Calculated properties

rev-vdW-DF2 run on orthorhombic tantalum(V) iodide (Pnma) (remark: not checked against measurements) finished: ΔHf(298 K) from Ta(s) and I2(g, 1 bar), harmonic approximation = -0.761 eV per atom
rev-vdW-DF2 run on TiF4 (Pnma) (remark: not checked against measurements; has imaginary modes) finished: ΔHf(298 K) from Ti(s) and F2(g, 1 bar), harmonic approximation = -3.428 eV per atom
RPBE//rev-vdW-DF2 run on hexagonal Hf4Al3 (P6/mmm) finished: harmonic formation enthalpy at 298 K = -0.385 eV per atom
r²SCAN+rVV10//rev-vdW-DF2 run on CuP10 (P-1) (remark: not checked against measurements) finished: ΔHf(298 K) from Cu(s) and P(s, black), harmonic approximation = -0.071 eV per atom
RPBE//rev-vdW-DF2 run on rhombohedral VI3 (R-3) (remark: not checked against measurements; open d shells are described poorly without a U) finished: ΔHf(298 K) from V(s) and I2(g, 1 bar), harmonic approximation = -0.483 eV per atom
rev-vdW-DF2 run on tetragonal tungsten(V) oxytrichloride (P4_2/mnm) (remark: not checked against measurements; has imaginary modes) finished: formation enthalpy at 298 K in the harmonic approximation, referenced to solid W, O2 gas at 1 bar and Cl2 gas at 1 bar = -1.393 eV per atom
RPBE//rev-vdW-DF2 run on hexagonal Nb5N6 (P6_3/mcm) (remark: not checked against measurements) finished: ΔHf(298 K) from Nb(s) and N2(g, 1 bar), harmonic approximation = -0.919 eV per atom
optB88-vdW//rev-vdW-DF2 run on rock-salt zirconium mononitride (remark: not checked against measurements) finished: ΔHf(298 K) from Zr(s) and N2(g, 1 bar), harmonic approximation = -1.947 eV per atom
RPBE//rev-vdW-DF2 run on monoclinic zirconium fluoride (P2_1/c) (remark: not checked against measurements) finished: ΔHf(298 K) from Zr(s) and F2(g, 1 bar), harmonic approximation = -3.531 eV per atom
optB88-vdW//rev-vdW-DF2 run on cubic dititanium carbide (Fd-3m) (remark: not checked against measurements) finished: harmonic formation enthalpy at 298 K = -0.711 eV per atom
RPBE//rev-vdW-DF2 run on Rh2Al9 (P21/c) finished: harmonic formation enthalpy at 298 K = -0.489 eV per atom
RPBE//rev-vdW-DF2 run on cubic HfZn22 (Fd-3m) (remark: not checked against measurements) finished: harmonic formation enthalpy at 298 K = -0.038 eV per atom
rev-vdW-DF2 run on FeSi-type PtAl finished: harmonic formation enthalpy at 298 K = -1.035 eV per atom
r²SCAN+rVV10//rev-vdW-DF2 run on rhombohedral triniobium octaiodide (R-3m) (remark: not checked against measurements; open d shells are described poorly without a U) finished: ΔHf(298 K) from Nb(s) and I2(g, 1 bar), harmonic approximation = -0.935 eV per atom
r²SCAN+rVV10//rev-vdW-DF2 run on Cu2P7 (C2/m) (remark: not checked against measurements) finished: ΔHf(298 K) from Cu(s) and P(s, black), harmonic approximation = -0.151 eV per atom